r2SCAN ΔSCF on r2SCAN+rVV10 geometries gives a surface W atom (bonded to 10 W, and to 2 C and Ru of the adsorbate; 0.1 Å above the adsorbate-free surface's top heavy atom) beside intact adsorbed RuCp2 on pristine tungsten (110) substrate (at a coverage of 0.88/nm²) (remark: its lab check passed, but had no case like this; partly dissociated, with a bond stretched by over 18%) a W 4f7/2 core-level binding energy relative to EF (calibrated against one experimental peak) of 31.34 eV, a W 4f7/2 BE shift from the substrate signal of -0.06 eV, an initial-state component of the W 4f7/2 binding energy shift with respect to the substrate line of 0.03 eV and a final-state contribution to the W 4f7/2 core-level shift relative to the substrate peak of -0.09 eV.